Computed values

## AlNb2C MAX phase (P63/mmc)
HSEsol results
lattice constant a: 3.091 Å
c-axis lattice parameter: 13.755 Å
experiment: a = 3.107, c = 13.888 Å (polycrystal, aluminium-poor samples)